HSE06 predicts that Ag3 Cl6 Cu1 Na2 (C2, monoclinic) (-3.6% biaxial strain in (100), no Poisson relaxation) has a calculated E_gap of 2.70 eV.
HSE06 predicts that Cr2 Mg1 O5 (Cmcm, orthorhombic) has a calculated E_gap of 0.00 eV.
LAK gives C1 N2 Ru3 (Amm2, orthorhombic) (same cell size and shape as Ta3CN2) a calculated E_gap of 0.00 eV.
HSE06 gives Ba2 Hf1 S4 (I4/mmm, tetragonal) a calculated E_gap of 1.61 eV.
HSE12 gives ordered Sn0.5Ge0.5O (P4mm, tetragonal) (-1.5% equibiaxial strain in (001)) a calculated E_gap of 1.46 eV.
HSE06 gives La2 Ru4 Sn3 Zn1 (P-4m2, tetragonal) a calculated E_gap of 0.00 eV.
r2SCAN predicts that Br2 Cl1 In1 Mg1 (P4/mmm, tetragonal) (+2% [110] uniaxial strain) has a calculated E_gap of 3.10 eV.
r2SCAN predicts that Al3 Nb2 Pt1 (Cmmm, orthorhombic) (+2% biaxial strain in (001), no Poisson relaxation) has a calculated E_gap of 0.00 eV.
HSE06 predicts that Co1 F6 Pt1 (R-3, rhombohedral) (+1.6% equibiaxial strain in (10-10)) (remark: doubtful: two programs disagree under PBEsol) has a calculated E_gap of 3.67 eV.
HSE06 gives lithium hydride (R3m, rhombohedral) a calculated E_gap of 4.18 eV.
HSE12 gives YVO4 (Cmcm) a calculated E_gap of 5.39 eV. Measurements on YVO4 (I41/amd) find a band gap of 3.8 eV.
B3PW91 gives ordered Rb0.5Li0.5I (Cmcm, orthorhombic) a calculated E_gap of 5.18 eV.